Simulation summary

orthorhombic ordered RbMg0.5Zn0.5AuTe2 (C222, No. 21) was studied in hybrid DFT (HSE06), where its cell volume per atom equals 34.7 Å³ per atom.
Within TASK, the orthorhombic Hg3STe2(010) surface (Cmc21, No. 36) (film thickness 3.8 Å) is found to have an electron affinity of 3.77 eV.